Calculated properties

Crystal, System, Theory, Remark, ¹⁷O C_Q [MHz]
reduced-density amorphous InGaZnO4 (ρ = 5.53 g cm⁻³), "O atom (bonded to 3 Ga; 2.17 Å from the defect) at an O vacancy (charge +2; the missing O was bonded to 1 In, 1 Ga and 1 Zn; nearest metals Ga at 2.0 Å, Zn at 2.1 Å, In at 2.3 Å, Ga at 2.6 Å and Ga at 3.3 Å)", LAK on r2SCAN geometries, such values missed their lab check; a learned potential made the glass; includes a lasting rearrangement of the glass, 5.72